Computed values

With r²SCAN, we obtain for KGaSiO4 (space group P31c) an energy above hull of 0.0 meV/atom, a cohesive energy of 5.37 eV/atom and a density of 3.23 g/cm³.